Computed values

We ran r2SCAN on YMg<sub>6</sub>Hf (Cmmm, No. 65) and found that its avg. Bader vol. (Y) is 22.1 Å³, its avg. Bader vol. (Mg) is 15.1 Å³ and its avg. Bader vol. (Hf) is 73.8 Å³. When Ca<sub>2</sub>PtZn<sub>3</sub>Ga<sub>4</sub> (P-4m2, No. 115) is calculated with r2SCAN, the avg. Bader vol. (Ca) is 14.2 Å³, the avg. Bader vol. (Pt) is 25.7 Å³, the avg. Bader vol. (Zn) is 18.3 Å³ and the avg. Bader vol. (Ga) is 19.6 Å³. When Ca<sub>6</sub>Pt<sub>2</sub>Au (Immm, No. 71) is calculated with r2SCAN, the avg. Bader vol. (Ca) is 16.9 Å³, the avg. Bader vol. (Pt) is 52.3 Å³ and the avg. Bader vol. (Au) is 53.1 Å³. We ran r2SCAN on Hf<sub>2</sub>Pd<sub>3</sub>Au (P4mm, No. 99) and found that its avg. Bader vol. (Hf) is 12.8 Å³, its avg. Bader vol. (Pd) is 18.8 Å³ and its avg. Bader vol. (Au) is 20.9 Å³. We ran r2SCAN on Ni<sub>4</sub>GeSi (Pnma, No. 62) and found that its avg. Bader vol. (Ni) is 11.3 Å³, its avg. Bader vol. (Ge) is 13.5 Å³ and its avg. Bader vol. (Si) is 10.1 Å³. When Rb<sub>4</sub>Ba<sub>2</sub>SnP<sub>4</sub> (Cc, No. 9) is calculated with r2SCAN+rVV10, the avg. Bader vol. (Rb) is 30.2 Å³, the avg. Bader vol. (Ba) is 29.7 Å³, the avg. Bader vol. (Sn) is 21.7 Å³ and the avg. Bader vol. (P) is 41.5 Å³. We ran r2SCAN on MgTiAu<sub>2</sub> (Fm-3m, No. 225) and found that its avg. Bader vol. (Mg) is 5.5 Å³, its avg. Bader vol. (Ti) is 10.6 Å³ and its avg. Bader vol. (Au) is 26.2 Å³. When Cs<sub>2</sub>CoF<sub>4</sub> (I4/mmm, No. 139) is calculated with r2SCAN+U, the avg. Bader vol. (Cs) is 33.0 Å³, the avg. Bader vol. (Co) is 9.3 Å³ and the avg. Bader vol. (F) is 14.2 Å³. When TaNb<sub>4</sub>C<sub>5</sub> (Immm, No. 71) is calculated with r2SCAN, the avg. Bader vol. (Ta) is 10.8 Å³, the avg. Bader vol. (Nb) is 10.8 Å³ and the avg. Bader vol. (C) is 11.6 Å³. We ran r2SCAN on LaYIr2P2O2 (P4mm) and found that its avg. Bader vol. (La) is 18.8 Å³, its avg. Bader vol. (Y) is 13.4 Å³, its avg. Bader vol. (Ir) is 18.8 Å³, its avg. Bader vol. (P) is 18.0 Å³ and its avg. Bader vol. (O) is 13.0 Å³. We ran r2SCAN on K<sub>2</sub>HgNp<sub>3</sub>O<sub>12</sub> (C2/m, No. 12) and found that its avg. Bader vol. (K) is 22.5 Å³, its avg. Bader vol. (Hg) is 20.7 Å³, its avg. Bader vol. (Np) is 13.6 Å³ and its avg. Bader vol. (O) is 16.5 Å³. When monoclinic RuCu3Tl2F12 (C2/m, #12) is calculated with r2SCAN+U, the avg. Bader vol. (Tl) is 33.9 Å³, the avg. Bader vol. (Cu) is 9.0 Å³, the avg. Bader vol. (Ru) is 10.6 Å³ and the avg. Bader vol. (F) is 14.5 Å³. When C8H12N8O5 (P-1) is calculated with r2SCAN+rVV10, the avg. Bader vol. (C) is 5.8 Å³, the avg. Bader vol. (H) is 2.7 Å³, the avg. Bader vol. (O) is 16.5 Å³ and the avg. Bader vol. (N) is 14.9 Å³. We ran r2SCAN on Y2MgCu16 (R3m) and found that its avg. Bader vol. (Y) is 15.1 Å³, its avg. Bader vol. (Mg) is 5.6 Å³ and its avg. Bader vol. (Cu) is 14.0 Å³. We ran r2SCAN+rVV10 on MnPd<sub>2</sub>Te<sub>6</sub> (C2/m, No. 12) and found that its avg. Bader vol. (Mn) is 12.3 Å³, its avg. Bader vol. (Pd) is 17.7 Å³ and its avg. Bader vol. (Te) is 32.1 Å³. When MgHfIr<sub>2</sub> (P4/mmm, No. 123) is calculated with r2SCAN, the avg. Bader vol. (Mg) is 4.9 Å³, the avg. Bader vol. (Hf) is 11.8 Å³ and the avg. Bader vol. (Ir) is 23.6 Å³. When Ta (Im-3m, No. 229) is calculated with r2SCAN, the avg. Bader vol. (Ta) is 18.1 Å³. We ran r2SCAN on ScRu<sub>5</sub>Ga<sub>4</sub> (P4/mmm, No. 123) and found that its avg. Bader vol. (Sc) is 9.6 Å³, its avg. Bader vol. (Ru) is 17.3 Å³ and its avg. Bader vol. (Ga) is 11.2 Å³. We ran r2SCAN on CoIr2 (Pnma) and found that its avg. Bader vol. (Co) is 9.5 Å³ and its avg. Bader vol. (Ir) is 15.1 Å³. We ran r2SCAN on Mg2Ir5AlSi2 (P4/mbm) and found that its avg. Bader vol. (Mg) is 5.4 Å³, its avg. Bader vol. (Ir) is 23.2 Å³, its avg. Bader vol. (Al) is 5.2 Å³ and its avg. Bader vol. (Si) is 7.6 Å³. When Rb<sub>3</sub>KAu<sub>2</sub>Sb<sub>2</sub> (Pm, No. 6) is calculated with r2SCAN+rVV10, the avg. Bader vol. (Rb) is 30.5 Å³, the avg. Bader vol. (K) is 24.6 Å³, the avg. Bader vol. (Au) is 36.4 Å³ and the avg. Bader vol. (Sb) is 48.1 Å³. We ran r2SCAN+rVV10 on Fr<sub>4</sub>Ca<sub>3</sub>Cl<sub>10</sub> (I4/mmm, No. 139) and found that its avg. Bader vol. (Fr) is 43.0 Å³, its avg. Bader vol. (Ca) is 12.7 Å³ and its avg. Bader vol. (Cl) is 34.2 Å³. When Cs4NpO5 (I4) is calculated with r2SCAN+U, the avg. Bader vol. (Cs) is 34.7 Å³, the avg. Bader vol. (Np) is 16.7 Å³ and the avg. Bader vol. (O) is 17.1 Å³. When CeRhGe (Pnma, No. 62) is calculated with r2SCAN, the avg. Bader vol. (Ce) is 19.8 Å³, the avg. Bader vol. (Rh) is 20.9 Å³ and the avg. Bader vol. (Ge) is 18.7 Å³. When Ir<sub>2</sub>CuGa<sub>2</sub> (P4/mbm, No. 127) is calculated with r2SCAN, the avg. Bader vol. (Ir) is 18.9 Å³, the avg. Bader vol. (Cu) is 13.1 Å³ and the avg. Bader vol. (Ga) is 10.9 Å³. When CaPbAc<sub>2</sub>O<sub>6</sub> (P2<sub>1</sub>/c, No. 14) is calculated with r2SCAN, the avg. Bader vol. (Ca) is 11.1 Å³, the avg. Bader vol. (Pb) is 13.5 Å³, the avg. Bader vol. (Ac) is 21.9 Å³ and the avg. Bader vol. (O) is 14.8 Å³. We ran r2SCAN on La<sub>5</sub>Zn<sub>3</sub> (I4/mcm, No. 140) and found that its avg. Bader vol. (La) is 28.2 Å³ and its avg. Bader vol. (Zn) is 29.3 Å³. When Mg<sub>6</sub>Zn<sub>2</sub>Ga (Immm, No. 71) is calculated with r2SCAN, the avg. Bader vol. (Mg) is 9.1 Å³, the avg. Bader vol. (Zn) is 38.2 Å³ and the avg. Bader vol. (Ga) is 47.5 Å³. We ran r2SCAN on Ag<sub>4</sub>(SO<sub>4</sub>)Te (P2<sub>1</sub>3, No. 198) and found that its avg. Bader vol. (Ag) is 19.0 Å³, its avg. Bader vol. (Te) is 29.8 Å³, its avg. Bader vol. (S) is 3.6 Å³ and its avg. Bader vol. (O) is 14.4 Å³. We ran r2SCAN on Ni<sub>6</sub>GaAs (P4/mmm, No. 123) and found that its avg. Bader vol. (Ni) is 10.7 Å³, its avg. Bader vol. (Ga) is 11.0 Å³ and its avg. Bader vol. (As) is 13.7 Å³. When Ca2ScZrAs4 (P2/m) is calculated with r2SCAN, the avg. Bader vol. (Ca) is 13.8 Å³, the avg. Bader vol. (Sc) is 11.3 Å³, the avg. Bader vol. (Zr) is 14.5 Å³ and the avg. Bader vol. (As) is 33.1 Å³. When C<sub>11</sub>H<sub>13</sub>N<sub>3</sub>O<sub>8</sub> (P-1, No. 2) is calculated with r2SCAN+rVV10, the avg. Bader vol. (C) is 7.0 Å³, the avg. Bader vol. (H) is 4.1 Å³, the avg. Bader vol. (O) is 16.8 Å³ and the avg. Bader vol. (N) is 15.3 Å³.